DFT results

r2SCAN+rVV10 run on C₁₃H₂₄OS₂ (P2₁, no. 4) finished: mean Bader basin volume (C) = 8.2 Å³, mean Bader basin volume (H) = 6.6 Å³, mean Bader basin volume (O) = 17.7 Å³, mean Bader basin volume (S) = 20.3 Å³
r2SCAN run on AlLiRb₂H₆ (P3̄m1, no. 164) finished: mean Bader basin volume (Rb) = 27.9 Å³, mean Bader basin volume (Li) = 3.4 Å³, mean Bader basin volume (Al) = 4.5 Å³, mean Bader basin volume (H) = 13.6 Å³
r2SCAN+rVV10 run on PdBiYSe₃ (Cmcm, no. 63) finished: mean Bader basin volume (Y) = 14.7 Å³, mean Bader basin volume (Bi) = 25.8 Å³, mean Bader basin volume (Pd) = 18.3 Å³, mean Bader basin volume (Se) = 29.2 Å³
r2SCAN run on ZnMoO₄·H₂O (C2/c, no. 15) finished: mean Bader basin volume (Zn) = 8.9 Å³, mean Bader basin volume (Mo) = 11.0 Å³, mean Bader basin volume (O) = 16.7 Å³, mean Bader basin volume (H) = 2.0 Å³